Simulation summary

formula & case & method & remark & C-H distance in the transition state (breaking bond) [Å] & magnitude of the transition state's imaginary frequency (rigid slab) [cm-1] & net Bader charge on the adsorbate in the transition state [e] & zero-point correction to the forward barrier [eV] \\
\hline
reaction Ru(MeCp)* → Ru(cyclo[C(CH2)CHCHCHCH])* + H* on Ru(0001) & - & rev-vdW-DF2 & - & 1.58 & 952 & -0.04 & -0.18 \\
reaction Ir(acac)(CO)2* → Ir(CH3C(O)CC(CH3)O)(CO)2* + H* on Ir(111) precovered with 6.2 CH3 per nm² & 1.61 nm² cell, acac: acetylacetonate & rev-vdW-DF2 & the barrier may be too high, as the path starts above the reactants' lowest state & 1.50 & 677 & -0.35 & -0.19 \\
bond scission of adsorbed CH₃CH₂CH₂CH₃ that gives CH₃CH₂CH₂CH₂* and H* on molybdenum (110) & - & rev-vdW-DF2 & - & 1.53 & 856 & -0.42 & -0.15 \\
the reaction CpH* → (Cp)* + H* on Rh(111) & - & rev-vdW-DF2 & - & 1.48 & 851 & -0.07 & -0.12 \\